When the recoil ejection of InCl from the surface of Cl-for-OH exchanged (3.4 nm⁻²) reconstructed amorphous InGaZnO4 with OH (simulated at 0 K in a 1.16 nm² cell, one trajectory: InCl (4 In-O bonds to the surface, In 1.89 Å below the highest atom) kicked as a whole along the outward normal with 14.02 eV, the departing fragment being the kicked atoms plus any ligands held on them, less any that have broken away) is calculated with r²SCAN molecular dynamics (remark: a learned potential made the glass), the kinetic energy of the departing fragment along the normal (at 13.3 fs) is 12.52 eV, the kinetic energy of the departing fragment along the normal (at 25.3 fs) is 10.74 eV, the kinetic energy of the departing fragment along the normal (at 40.3 fs) is 8.80 eV, the kinetic energy of the departing fragment along the normal (at 55.3 fs) is 6.88 eV, the kinetic energy of the departing fragment along the normal (at 73.3 fs) is 4.75 eV and the kinetic energy of the departing fragment along the normal (at 95.8 fs) is 3.28 eV.

We ran r²SCAN molecular dynamics on the recoil ejection of H3O from the surface of amorphous HfO2 with 6.7 OH per nm², then modified (added HCl: 6.7 per nm²) (kick along the outward normal to the group H3O as a whole, which has no covalent bonds to the surface and whose O lies 0.41 Å below the highest atom, 1.19 nm² cell at 0 K, one trajectory after a recoil of 3.361 eV, the departing fragment being the kicked atoms with any ligands that hung on them, less any that have broken away) (remark: may be off, as the trajectory didn't conserve energy well; a learned potential made the glass) and found that its kinetic energy of the departing fragment along the normal (at 8.8 fs) is 3.07 eV, its kinetic energy of the departing fragment along the normal (at 18.9 fs) is 2.43 eV, its kinetic energy of the departing fragment along the normal (at 29.31 fs) is 1.73 eV, its kinetic energy of the departing fragment along the normal (at 43.31 fs) is 0.93 eV, its kinetic energy of the departing fragment along the normal (at 66.65 fs) is 0.31 eV and its kinetic energy of the departing fragment along the normal (at 86.06 fs) is 1.10 eV.

We ran r²SCAN molecular dynamics on the recoil ejection of SiF2 from the surface of SiO2(0001) (α-quartz) slab with a bare, siloxane-closed surface and 4.9 HF per nm² added (simulated at 0 K in a 1.44 nm² cell, one trajectory: SiF2 (2 Si-O bonds to the surface, Si 1.34 Å below the highest atom) kicked as a whole along the outward normal with 17.77 eV, the departing fragment being the kicked atoms plus any ligands held on them, less any that have broken away) (remark: may be off, as the trajectory didn't conserve energy well) and found that its kinetic energy of the departing fragment along the normal (at 214.95 fs) is 0.20 eV, its kinetic energy of the departing fragment along the normal (at 267.45 fs) is 0.34 eV and its kinetic energy of the departing fragment along the normal (at 325.45 fs) is 0.38 eV.

When the recoil ejection of GeH from the surface of Si0.5Ge0.5(100) with OH on each dimer's Si and H on its Ge, alternating sides along the row (kick along the outward normal to the group GeH as a whole, which has 1 Ge-Ge and 2 Ge-Si bonds to the surface and whose Ge lies 2.12 Å below the highest atom, 1.22 nm² cell at 0 K, one trajectory after a recoil of 8.166 eV, the departing fragment being the kicked atoms with any ligands that hung on them, less any that have broken away) is calculated with r²SCAN molecular dynamics, the kinetic energy of the departing fragment along the normal (at 11.8 fs) is 7.22 eV, the kinetic energy of the departing fragment along the normal (at 23.8 fs) is 5.36 eV, the kinetic energy of the departing fragment along the normal (at 38.8 fs) is 3.33 eV, the kinetic energy of the departing fragment along the normal (at 57.32 fs) is 2.01 eV, the kinetic energy of the departing fragment along the normal (at 82.86 fs) is 1.21 eV and the kinetic energy of the departing fragment along the normal (at 112.17 fs) is 1.07 eV.

When the recoil ejection of AlF from the surface of initially bare Al(111), then modified (added F: 21.8 per nm²) (kick along the outward normal to the group AlF as a whole with ligands that it shared with its neighbours, which has 3 Al-Al, 5 Al-F and 1 F-Al bonds to the surface and whose Al lies 1.01 Å below the highest atom, 0.83 nm² cell at 0 K, one trajectory after a recoil of 12.74 eV, the departing fragment being the kicked atoms with any ligands that hung on them, less any that have broken away) is calculated with r²SCAN molecular dynamics, the kinetic energy of the departing fragment along the normal (at 7.55 fs) is 10.34 eV, the kinetic energy of the departing fragment along the normal (at 16.08 fs) is 7.33 eV, the kinetic energy of the departing fragment along the normal (at 25.89 fs) is 5.41 eV, the kinetic energy of the departing fragment along the normal (at 37.77 fs) is 3.55 eV, the kinetic energy of the departing fragment along the normal (at 51.24 fs) is 2.22 eV and the kinetic energy of the departing fragment along the normal (at 67.04 fs) is 2.37 eV.